{"compound": "monoclinic Zr₂Ti₂S₇Se", "space_group": "Cm, No. 8", "method": "hybrid DFT (HSE06)", "computed minimum direct energy gap [eV]": 0.647}
{"compound": "SrIr3Ga2", "space_group": "P6/mmm", "method": "PET-OMAD-S (machine-learned potential)", "formation enthalpy [eV atom⁻¹]": -0.46}